Simulation summary

p(2×2) asymmetric-dimer reconstruction of clean Si(100), O atom (bonded to C and Si; one of 3 alike) of intact adsorbed Si(OEt)4, coverage 0.85 × 10¹⁴ cm⁻²
functional: PBEsol ΔSCF on r2SCAN+rVV10 geometries
remark: not checked against measurements; at best metastable, as a reacted form is lower
core-level O 1s binding-energy shift (relative to O bonded to C and Si in gaseous Si(OEt)4): 0.44 eV

Gd-doped wurtzite GaN with Gd on 33.3% of cation sites, (0001) film, +3% epitaxial strain, one Ga32Gd16N48 SQS supercell
functional: r2SCAN+rVV10
mean Bader charge of Ga: 1.60 e
mean Bader charge of Gd: 1.90 e
mean Bader charge of N: -1.70 e

hydroxylated monoclinic ZrO2 (-111) surface with a bridging OH density of 4.5 nm⁻², reaction O-H* + Ru(chd)(CO)3 → O-Ru(CO)3(chd·H)* (Ru(chd)(CO)3 = tricarbonyl(1,3-cyclohexadiene)ruthenium), supercell area of 1.33 nm²
functional: rev-vdW-DF2//r2SCAN+rVV10
remark: r2SCAN+rVV10 missed its lab check on barriers; a lower path may exist
activation barrier (from the adsorbed state): 2.02 eV
transition-state energy (relative to the separated reactants): 1.36 eV

gaseous HSO2, name: hydridodioxosulfur
functional: binary-encounter-Bethe (BEB) theory on Hartree-Fock orbitals with an ωB97M-V threshold
remark: not checked against measurements
total electron-impact ionization cross section at 100 eV: 5.47 Å²
total electron-impact ionization cross section at 200 eV: 4.69 Å²
total electron-impact ionization cross section at 500 eV: 2.92 Å²
total electron-impact ionization cross section at 1000 eV: 1.81 Å²

a 4-atom Ru cluster on Co(0001), unreacted with the surface
functional: RPBE
remark: the same calculation in r2SCAN+rVV10 missed its lab check; its magnetic state differs between methods
energy of the heaped or upright form less the flat-lying form: 1.65 eV

the reaction CHCCH* → CHCC* + H* on Mo(111)
functional: RPBE//rev-vdW-DF2
activation barrier from the adsorbed reactant: 0.72 eV

bare Rh(111), Cl atom (bonded to Si) of intact adsorbed SiCl4, coverage 1.01 per nm²
functional: r2SCAN on r2SCAN+rVV10 geometries
remark: at best metastable, as a reacted form is lower
Bader charge of Cl (ground state): -0.72 e

wurtzite GaN in P63mc, Na on Ga's site, net spin 3 μB at charge +1 and 2 μB at charge 0
functional: HSE06 hybrid DFT
remark: the spin is unsure; such values missed their lab check
emission width at 0 K (electron capture at charge +1): 0.29 eV

bare rutile TiO2(110), ordered monolayer of the thiol C4H10S (R-SH → RS* + H*, R = butyl, H* on a surface anion), surface density 2.61 molecules per nm², 1 in each cell
functional: rev-vdW-DF2
remark: sensitive to the slab's thickness
number of gauche bonds in the tails: 0 per cell
mean number of bonds to the surface: 1 per molecule
bond length from the molecule's S to the surface's Ti: 2.41 Å

InGaZnO4 quenched into the amorphous state at 3 K ps⁻¹, In atom (bonded to 5 O at 2.06 to 2.34 Å), quenched structure 5, no defects
functional: r2SCAN meta-GGA
remark: such values missed their lab check, which had only other elements; a learned potential made the glass
quadrupole coupling C_Q of ¹¹⁵In: 388 MHz
field-gradient asymmetry η: 0.38

anatase-type TiO2 containing 2 oxygen vacancies and 4 Ti-site Al for every 12 formula units, lowest in energy of the arrangements tried, relaxed to σij = 0, C2/c space group, indexed on the ideal anatase cell with a ≤ b
functional: PBEsol on r2SCAN+rVV10 geometries
remark: not checked against measurements
mean Born effective charge of O along a: -2.47 e
mean Born effective charge of O along b: -2.30 e
mean Born effective charge of O along c: -2.49 e

the gas-phase dissociation SiF(OH)3⁺ → Si(OH)3⁺ + F
functional: ωB97M-V//ωB97X-D3(BJ)
remark: not checked against measurements
dissociation energy at 0 K: 2.27 eV